Calculated properties

PET-OMat-S (machine-learned potential) predicts that the neutral Va_Ge defect in TiSi2-type TiGe2 (36-atom cell, Ti-rich) has a ΔEf of 0.80 eV.
PET-OMat-S (machine-learned potential) predicts that the neutral Va_Zr defect in HfZrTiN3 [P3m1] (24-atom cell, from the pure elements) has a ΔEf of 2.61 eV.